Calculated properties

1. Mn–Zn pair (neutral atoms, isolated), lowest electronic state found, relative to the separate atoms: scalar-relativistic ωB97M-V (remark: not checked against measurements) energy relative to the separated atoms at R = 1.2 Å 38.61 eV, energy relative to the separated atoms at R = 1.3 Å 26.18 eV, energy relative to the separated atoms at R = 1.4 Å 17.72 eV, energy relative to the separated atoms at R = 1.5 Å 12.31 eV, energy relative to the separated atoms at R = 1.6 Å 8.607 eV, energy relative to the separated atoms at R = 1.8 Å 4.430 eV
2. Na–Zn pair (neutral atoms, isolated), lowest electronic state found, relative to the separate atoms: scalar-relativistic Hartree-Fock (remark: not checked against measurements) energy relative to the separated atoms at R = 0.15 Å 11039.7 eV, energy relative to the separated atoms at R = 0.2 Å 6322.7 eV, energy relative to the separated atoms at R = 0.25 Å 4042.2 eV, energy relative to the separated atoms at R = 0.3 Å 2655.9 eV, energy relative to the separated atoms at R = 0.35 Å 1789.3 eV, energy relative to the separated atoms at R = 0.4 Å 1247.0 eV
3. Sr–Ta pair (neutral atoms, isolated), lowest electronic state found, relative to the separate atoms: scalar-relativistic MP2 (remark: not checked against measurements; lacks spin-orbit coupling, which matters here) energy relative to the separated atoms at R = 1.8 Å 7.271 eV, energy relative to the separated atoms at R = 2 Å 2.992 eV, energy relative to the separated atoms at R = 2.6 Å 0.013 eV
4. Ar–As pair (neutral atoms, isolated), lowest electronic state found, relative to the separate atoms: scalar-relativistic LDA (remark: not checked against measurements) energy relative to the separated atoms at R = 0.5 Å 1147.2 eV, energy relative to the separated atoms at R = 0.6 Å 627.1 eV, energy relative to the separated atoms at R = 0.7 Å 373.6 eV, energy relative to the separated atoms at R = 0.8 Å 239.0 eV, energy relative to the separated atoms at R = 0.9 Å 158.6 eV, energy relative to the separated atoms at R = 1 Å 106.2 eV
5. an isolated pair of neutral Ti and Bi atoms, lowest electronic state found, relative to the separate atoms: scalar-relativistic ωB97M-V (remark: not checked against measurements) energy relative to the separated atoms at R = 0.3 Å 10223.8 eV, energy relative to the separated atoms at R = 0.35 Å 6843.2 eV, energy relative to the separated atoms at R = 0.4 Å 4691.2 eV, energy relative to the separated atoms at R = 0.45 Å 3325.8 eV, energy relative to the separated atoms at R = 0.5 Å 2429.4 eV, energy relative to the separated atoms at R = 0.6 Å 1358.4 eV
6. As–Pb pair (neutral atoms, isolated), lowest electronic state found, relative to the separate atoms: scalar-relativistic ωB97M-V (remark: not checked against measurements; lacks spin-orbit coupling, which matters here) energy relative to the separated atoms at R = 1.8 Å 4.536 eV, energy relative to the separated atoms at R = 2 Å 0.107 eV, energy relative to the separated atoms at R = 2.2 Å -1.523 eV
7. an isolated pair of neutral Ge and Hf atoms, lowest electronic state found, relative to the separate atoms: scalar-relativistic r2SCAN (remark: not checked against measurements; lacks spin-orbit coupling, which matters here) energy relative to the separated atoms at R = 1.6 Å 10.67 eV, energy relative to the separated atoms at R = 1.8 Å 2.616 eV, energy relative to the separated atoms at R = 2 Å -0.997 eV, energy relative to the separated atoms at R = 2.2 Å -2.363 eV
8. Cu–Hg pair (neutral atoms, isolated), lowest electronic state found, relative to the separate atoms: scalar-relativistic Hartree-Fock (remark: not checked against measurements) energy relative to the separated atoms at R = 2.4 Å 0.647 eV
9. an isolated pair of neutral Cl and Kr atoms, lowest electronic state found, relative to the separate atoms: scalar-relativistic MP2 (remark: not checked against measurements) energy relative to the separated atoms at R = 0.9 Å 186.2 eV, energy relative to the separated atoms at R = 1 Å 125.5 eV, energy relative to the separated atoms at R = 1.1 Å 83.38 eV, energy relative to the separated atoms at R = 1.2 Å 55.46 eV, energy relative to the separated atoms at R = 1.3 Å 37.36 eV, energy relative to the separated atoms at R = 1.4 Å 25.77 eV
10. P–Hg pair (neutral atoms, isolated), lowest electronic state found, relative to the separate atoms: scalar-relativistic PBE0 (remark: not checked against measurements) energy relative to the separated atoms at R = 1.2 Å 56.40 eV, energy relative to the separated atoms at R = 1.3 Å 36.77 eV, energy relative to the separated atoms at R = 1.4 Å 24.00 eV, energy relative to the separated atoms at R = 1.5 Å 15.58 eV, energy relative to the separated atoms at R = 1.6 Å 9.989 eV, energy relative to the separated atoms at R = 1.8 Å 3.902 eV
11. Mo–I pair (neutral atoms, isolated), lowest electronic state found, relative to the separate atoms: scalar-relativistic MP2 (remark: not checked against measurements) energy relative to the separated atoms at R = 1.4 Å 54.20 eV, energy relative to the separated atoms at R = 1.5 Å 35.51 eV, energy relative to the separated atoms at R = 1.6 Å 23.04 eV, energy relative to the separated atoms at R = 1.8 Å 8.447 eV, energy relative to the separated atoms at R = 2 Å 1.594 eV, energy relative to the separated atoms at R = 2.2 Å -1.463 eV
12. Zn–Se pair (neutral atoms, isolated), lowest electronic state found, relative to the separate atoms: scalar-relativistic LDA (remark: not checked against measurements) energy relative to the separated atoms at R = 2 Å -1.861 eV, energy relative to the separated atoms at R = 2.2 Å -1.957 eV
13. Ti–Br pair (neutral atoms, isolated), lowest electronic state found, relative to the separate atoms: scalar-relativistic Hartree-Fock (remark: not checked against measurements) energy relative to the separated atoms at R = 0.25 Å 8281.0 eV, energy relative to the separated atoms at R = 0.3 Å 5409.1 eV, energy relative to the separated atoms at R = 0.35 Å 3749.9 eV, energy relative to the separated atoms at R = 0.4 Å 2621.0 eV, energy relative to the separated atoms at R = 0.45 Å 1833.1 eV, energy relative to the separated atoms at R = 0.5 Å 1321.6 eV
14. As–Sb pair (neutral atoms, isolated), lowest electronic state found, relative to the separate atoms: scalar-relativistic r2SCAN (remark: not checked against measurements) energy relative to the separated atoms at R = 2.2 Å -3.102 eV
15. pair of neutral Sr atoms in vacuum, lowest electronic state found, relative to the separate atoms: scalar-relativistic ωB97M-V (remark: not checked against measurements) energy relative to the separated atoms at R = 0.3 Å 9124.9 eV, energy relative to the separated atoms at R = 0.35 Å 6098.9 eV, energy relative to the separated atoms at R = 0.4 Å 4253.8 eV, energy relative to the separated atoms at R = 0.45 Å 3104.5 eV, energy relative to the separated atoms at R = 0.5 Å 2267.6 eV, energy relative to the separated atoms at R = 0.6 Å 1224.7 eV
16. an isolated pair of neutral He and Nb atoms, lowest electronic state found, relative to the separate atoms: scalar-relativistic PBE0 (remark: not checked against measurements) energy relative to the separated atoms at R = 2.2 Å 0.078 eV